Compound & Case & Method & Remark & Result \\
\hline
O interstitial in amorphous In-Zn-O (In:Zn = 5:1) & at a site where it rests at charge 0 as a peroxide ion, with O bonded to In at 2.12 Å, In at 2.19 Å, and O bonded to In at 2.18 Å, In at 2.42 Å, Fermi level at the conduction band minimum, against ½O2 & HSE06 & a learned potential made the glass; not checked against measurements, and a related check on crystals missed; one site in one model & formation energy in charge state 0 0.74 eV; formation energy in charge state -2 0.29 eV \\
an adlayer of CH3O on Si-terminated tetragonal WSi2(112) & 1.24 nm² cell & rev-vdW-DF2 & not checked against measurements; the surface itself rearranges & average formation energy per adsorbate at a coverage of 5.6 nm⁻², relative to gas-phase CH$_{4}$, H$_{2}$O and H$_{2}$ -0.25 eV; average formation energy per adsorbate at a coverage of 6.4 nm⁻², relative to gas-phase CH$_{4}$, H$_{2}$O and H$_{2}$ -0.19 eV; average formation energy per adsorbate at a coverage of 7.2 nm⁻², relative to gas-phase CH$_{4}$, H$_{2}$O and H$_{2}$ -0.10 eV; average formation energy per adsorbate at a coverage of 8.0 nm⁻², relative to gas-phase CH$_{4}$, H$_{2}$O and H$_{2}$ -0.04 eV; average formation energy per adsorbate at a coverage of 9.6 nm⁻², relative to gas-phase CH$_{4}$, H$_{2}$O and H$_{2}$ 0.18 eV \\
amorphous InGaZnO$_{4}$ & O atom (bonded to 3 Ga and 1 Zn; 3.26 Å from the defect) at an O vacancy (charge 0; the missing O was bonded to 2 In, 1 Ga and 1 Zn; nearest metals In at 2.0 Å, In at 2.1 Å, Ga at 2.4 Å, Zn at 2.4 Å and In at 3.2 Å) & r²SCAN & such values missed their lab check; a learned potential made the glass & ¹⁷O quadrupolar coupling constant C_Q 3.46 MHz; quadrupole asymmetry parameter η 0.75 \\
gas-phase reaction Ga(Me-amd) + H2O → Ga(OH) + HMe-amd & Me-amd: N,N'-dimethylacetamidinato & CCSD(T)//PBE0-D3(BJ) & not checked against measurements & enthalpy of reaction at 298 K -4.5 kJ mol⁻¹ \\